Computed values

According to r2SCAN+rVV10, monoclinic PoOCl2 (P2_1/m) has a density of 4.97 g/cm³, an energy above competing phases of -40 meV/atom and a cohesive energy of 3.03 eV/atom.